Computed values

HfCr3N4 (Pm-3m)
functional: DFT-PBE
remark: not the ground state
density of electronic states g(E) within roughly 0.2 eV on either side of the Fermi level: 0.312 states/eV per atom
DOS spin polarization near E_F: 23.14 %
maximum local spin moment: 2.682 Bohr magnetons

SrRuO3 (I4/mcm)
functional: WC
density of electronic states g(E) within roughly 0.2 eV on either side of the Fermi level: 0.535 states/eV per atom
DOS spin polarization near E_F: -19.26 %
maximum local spin moment: 1.060 Bohr magnetons
experiment: SrRuO3 (perovskite, Pnma): ordered moment = 1.4 μB (for Ru, neutron diffraction)

AlCuN2Rb (P-4m2), (001) in-plane biaxial strain of -1%
functional: DFT-PBE
density of electronic states g(E) within roughly 0.2 eV on either side of the Fermi level: 0.495 states/eV per atom
DOS spin polarization near E_F: 27.16 %
maximum local spin moment: 0.290 Bohr magnetons
strain energy: 1.884 meV/atom

TaW2N3 (R32)
functional: optB88-vdW
density of electronic states g(E) within roughly 0.2 eV on either side of the Fermi level: 0.469 states/eV per atom